Simulation summary

With HSE06, we obtain for nitrogen vacancy near the interface of (1-100)-oriented GaN with Si₃N₄ (in the GaN, 0.5 Å away from interface 2, site bonded to 3 gallium and 1 silicon atoms) (remark: one site in one model; this method missed its lab check) an isotropic Ga-69 hyperfine coupling of the atom with the most spin (charge state -2) of 2527.2 MHz.